formula & symmetry & system & theory & remark & result \\
\hline
AuAgF$_5$ & #15 & cadmium-for-silver substitution, on 1 of 4 sublattice sites & r2SCAN+D3(BJ) & - & net magnetic moment of the simulation cell (spin only) 1 μB; maximum spin magnetic moment on a single atom 0.507 μB \\
K$_2$HgSnSe$_4$ (001) surface & #121 & slab thickness = 10.4 Å & vdW-DF-cx & - & electron affinity χ 5.37 eV \\
Mg$_2$Zn$_4$SeTe$_5$ & #156 & neutral zinc-on-magnesium antisite (site 1 of 2), 36 atoms per supercell, pure elements as reference & r2SCAN+D3(BJ)-ATM & - & defect formation energy 0.93 eV \\
BaCa3Pd & I4mm & - & DFT-HSE06 & - & theoretical E$_{LUMO}$ − E$_{HOMO}$ 0.000 eV \\
SrCa$_2$Pt$_9$ & #166 & tantalum-for-strontium substitution, on 1 of 4 sublattice sites & DFT-PBEsol & - & N(E) within ~0.4 eV of E$_F$ 0.593 states/eV per atom \\
Eu$_3$Bi$_2$S$_4$F$_4$ & #139 & sheet, number of layers: 2 & r2SCAN+D3(BJ) & - & work function φ 3.14 eV \\
Ag$_3$PSe$_4$ (100) surface & #31 & slab thickness = 15.7 Å & HLE17 & - & electron affinity χ 5.36 eV \\
SnTeS$_4$ & #12 & - & rVV10 & doubtful & electron effective mass m* 0.47 m0 \\
Ca$_2$Pb (dicalcium plumbide) & #62 & neutral interstitial copper, supercell of 24 atoms, under lead-rich conditions & BEEF-vdW & doubtful: it includes the strain energy of another functional's geometry & defect formation energy 1.16 eV \\
CsIBr$_2$ (cesium dibromoiodide) & #166 & - & rev-vdW-DF2 & doubtful: it includes the strain energy of another functional's geometry & formation energy per atom -1.30 eV/atom \\
LaRhAsO & #129 & - & DFT-PBEsol & - & C$_{33}$ 117.1 GPa; C$_{44}$ 50.98 GPa; ν$_H$ 0.295; isotropic aggregate V$_P$ 4.577 km s⁻¹; polycrystalline shear wave velocity 2.467 km s⁻¹; θ$_D$ from elastic constants 315.2 K \\
ordered Hf$_{4.5}$Ti$_{0.5}$In & #123 & neutral interstitial hydrogen, supercell size: 24 atoms & DFT-r2SCAN & - & N(E) within ~0.4 eV of E$_F$ 0.933 states/eV per atom \\
Ta$_5$NbW$_6$ & #71 & - & MS-PBEl & - & theoretical band gap E$_g$ 0.00 eV \\
ScZrGa$_4$ (010) surface & #44 & slab thickness = 6.6 Å & rev-vdW-DF2 & - & N(E) within ~0.2 eV of E$_F$ 0.628 states/eV per atom \\
TiZr$_8$ & #191 & - & PET-OMAD-S (machine-learned potential) & - & atomic volume 21.5 Å³/atom \\
Ga$_2$AlP$_2$Sb & #8 & - & SCAN & doubtful: it includes the strain energy of another functional's geometry & formation energy per atom -0.39 eV/atom \\
Mg$_5$Bi & #155 & - & HSE03 & - & N(E) within ~0.2 eV of E$_F$ 0.441 states/eV per atom \\
NaAg$_3$ZrSe$_2$S$_2$ & #35 & - & MACE-MPA-0 (machine-learned potential) & - & polycrystalline shear wave velocity 1.648 km s⁻¹; θ$_D$ from elastic constants 182.8 K \\
K$_2$CdPbO$_4$ & #10 & - & r2SCAN+D3(BJ) & - & theoretical band gap E$_g$ 1.19 eV \\
AlN (aluminum nitride) & - & sodium-for-aluminum substitution, on 1 of 24 sublattice sites & r2SCAN-L & doubtful: it includes the strain energy of another functional's geometry & substitution energy E$_{sub}$ 6.97 eV \\
CaYPt2 & - & (110) film, about 10 Å thick (on the ordered crystal's own axes), with Ba for the outermost Ca & DFT-HSE06 & - & work function φ 2.52 eV \\
Ca3Ag3AsSb2 & P-62m & (10-10) surface, 19.0 Å film & DFT (LDA) & - & work function φ 3.28 eV \\
SrLiBiTe3 & P21/m & - & DFT-PBEsol & - & hole effective mass (harmonic mean over directions) 0.580 m0 \\
Ca$_2$VO$_4$ & - & (010) film, ca. 14 Å thick, in the ordered crystal's own setting, outermost Ca sites occupied by Sr & DFT-r2SCAN & - & maximum spin magnetic moment on a single atom 1.009 μB \\